{"formula": "OH-terminated amorphous SiO₂ (4.1 OH nm⁻²)", "case": "reaction O-[C5H13O2Si]* + HfCp(NMe2)3 → O-Hf(C5H5)(NMe2)2* + [C5H13O2Si]NMe2 (HfCp(NMe2)3 = (cyclopentadienyl)tris(dimethylamido)hafnium) at a full inhibitor layer of trimethoxy(propyl)silane (bound by Si(nPr)(OMe)3 + H* → SiC5H13O2* + CH4O; 2.8 per nm²), less one molecule per cell,, 1.45 nm² cell, gas at 10 Pa", "xc": "transition-state theory on r2SCAN+rVV10", "remark": "not checked against measurements; an unconfirmed saddle; one patch of a glass that a learned potential made; the separated products may be too high; the slab has a lower form; with estimated vibrations", "log10 of net reaction events per site per second at 150 °C, disregarding competing reactions": -26.2, "log10 of net reaction events per site per second at 250 °C, disregarding competing reactions": -22.1, "log10 of net reaction events per site per second at 350 °C, disregarding competing reactions": -19.4}
{"formula": "clean ruthenium (0001) surface", "case": "reaction CoCp(CO)2 → C7H4CoO2* + H* (by C-H scission; CoCp(CO)2 = dicarbonyl(cyclopentadienyl)cobalt) at a full inhibitor layer of butanethiol (bound by BuSH → C4H9S* + ½ H2; 5.7 per nm²), less one molecule per cell,, 1.57 nm² cell, gas at 10 Pa", "xc": "transition-state theory on r2SCAN+rVV10", "remark": "not checked against measurements; assumes that the H is carried off; with estimated vibrations", "log10 of net reaction events per site per second at 150 °C, disregarding competing reactions": -2.4, "log10 of net reaction events per site per second at 250 °C, disregarding competing reactions": -2.3, "log10 of net reaction events per site per second at 350 °C, disregarding competing reactions": -2.1}
{"formula": "non-crystalline Si₃N₄ with 4.3 surface NH₂ and 4.3 surface NH per square nanometer", "case": "reaction [C2H3O2]* + HfCl4 → Cl* + [C2H3O2]HfCl3 at a full inhibitor layer of acetic acid (bound by AcOH + NH2* → C2H3O2* + NH3; 4.3 per nm²), less one molecule per cell,, 1.16 nm² cell, gas at 10 Pa", "xc": "transition-state theory on optB88-vdW//r2SCAN+rVV10", "remark": "not checked against measurements; its edge-sharing tetrahedra may be unusually reactive; one patch of a glass that a learned potential made; the slab has a lower form; with estimated vibrations", "log10 of net reaction events per site per second at 150 °C, disregarding competing reactions": -14.9, "log10 of net reaction events per site per second at 250 °C, disregarding competing reactions": -9.6, "log10 of net reaction events per site per second at 350 °C, disregarding competing reactions": -5.9}
{"formula": "bare TiN(100)", "case": "reaction WF6 → WF5* + F* at a full inhibitor layer of butanethiol (bound by BuSH → C4H9S* + ½ H2; 5.6 per nm²), 1.78 nm² cell, gas at 10 Pa", "xc": "transition-state theory on rev-vdW-DF2//r2SCAN+rVV10", "remark": "not checked against measurements; an unconfirmed saddle; its electronic state is in doubt; other bonds change too; the inhibitors move aside, over an unknown barrier; the product can fall back, so it assumes a further step that takes 1 s; the reference layer relaxed to a lower form; with estimated vibrations", "log10 of net reaction events per site per second at 250 °C, disregarding competing reactions": -18.8, "log10 of net reaction events per site per second at 400 °C, disregarding competing reactions": -16.5, "log10 of net reaction events per site per second at 550 °C, disregarding competing reactions": -15.8}
{"formula": "clean tungsten (110) surface", "case": "reaction [C4H3N]H* + HfCp(NMe2)3 → [C4H3N]Hf(C5H5)(NMe2)2* + HNMe2 (HfCp(NMe2)3 = (cyclopentadienyl)tris(dimethylamido)hafnium) at a full inhibitor layer of pyrrole (bound by pyrrole → C4H4N* + ½ H2; 4.7 per nm²), less one molecule per cell,, 1.48 nm² cell, gas at 10 Pa", "xc": "transition-state theory on optB88-vdW//r2SCAN+rVV10", "remark": "not checked against measurements; from a constrained structure, not a true saddle; with estimated vibrations", "log10 of net reaction events per site per second at 150 °C, disregarding competing reactions": -0.5, "log10 of net reaction events per site per second at 250 °C, disregarding competing reactions": -1.7, "log10 of net reaction events per site per second at 350 °C, disregarding competing reactions": -2.5}
{"formula": "OH-terminated amorphous Al₂O₃ (7.2 OH nm⁻²)", "case": "reaction C4H12NSi* + H2 → C4H13NSi + H* at a full inhibitor layer of bis(dimethylamino)dimethylsilane (bound by SiMe2(NMe2)2 + H* → SiC4H12N* + C2H7N; 1.8 per nm²), 1.11 nm² cell, gas at 10 Pa", "xc": "transition-state theory on rev-vdW-DF2//r2SCAN+rVV10", "remark": "r2SCAN+rVV10 missed its lab check on layers' densities and losses; one patch of a glass that a learned potential made; the slab has a lower form; with estimated vibrations", "log10 of net reaction events per site per second at 150 °C, disregarding competing reactions": -25.5, "log10 of net reaction events per site per second at 250 °C, disregarding competing reactions": -19.9, "log10 of net reaction events per site per second at 350 °C, disregarding competing reactions": -16.1, "log10 of net reaction events per site per second at 450 °C, disregarding competing reactions": -13.3}